DFT results

compound, space group, system, theory, remark, result
Si2N2O, Cmc21, "Bi on Si's site, in its lowest form at each charge", HSE06, not checked against measurements, "lowest eigenvalue of the elastic dipole tensor in charge state +1, with the Fermi level at the VBM (positive for lattice expansion) 6.1 eV; intermediate principal double-force moment of the defect (elastic dipole, positive = expansive), charge +1, Fermi level at the top of the valence band 8.4 eV; maximum principal elastic dipole, charge +1, E_F − E_VBM = 0 (positive for expansion) 11.2 eV"
reaction 3 HfCl4(g) + 4 NH3(g) → Hf3N4(s) + 12 HCl(g), -, -, optB88-vdW//rev-vdW-DF2, "this method missed its lab check, putting depositions too far uphill", "electronic reaction energy ΔE_r 8.36 eV; Δ_rG at 200 °C, p_i = 1 bar for every gas 4.73 eV; Δ_rG at 300 °C, p_i = 1 bar for every gas 4.21 eV; Δ_rG at 400 °C, p_i = 1 bar for every gas 3.68 eV"
GaN, P63mc, "recoiling N atom, wurtzite structure, bonded to 4 Ga, 192-atom cell at 0 K, kicked along [0.19 0.81 -1 0.17], 14° from pointing at a bonded neighbour, on a line that passes 0.5 Å from the Ga atom 1.9 Å ahead, one trajectory after a recoil of 20.6 eV", r2SCAN molecular dynamics, -, distance of the primary knock-on atom (PKA) from its initial position at 2.67 fs 0.44 Å; distance of the primary knock-on atom (PKA) from its initial position at 4.02 fs 0.63 Å; distance of the primary knock-on atom (PKA) from its initial position at 5.44 fs 0.78 Å; distance of the primary knock-on atom (PKA) from its initial position at 8.08 fs 0.85 Å; distance of the primary knock-on atom (PKA) from its initial position at 11.95 fs 0.79 Å; distance of the primary knock-on atom (PKA) from its initial position at 17.55 fs 1.00 Å
hydroxyl-terminated monoclinic HfO₂(-111) with 2.3 terminal and 2.3 bridged OH per nm², -, "band of the skeletal bend at Mo bonded to Cl and four O (mixed with the skeletal bend at Hf bonded to seven O; one mode per cell) at the reacting site after the step O-H* + MoO2Cl2 → O-MoO2Cl* + HCl, A_cell = 1.3 nm²", r2SCAN+rVV10, "such values missed their lab check in r2SCAN+rVV10; the product may have lower forms; less sure, as it couples to atoms that were held", vibrational frequency in the harmonic approximation 306 cm-1; harmonic wavenumber with deuterium substituted for hydrogen 305 cm-1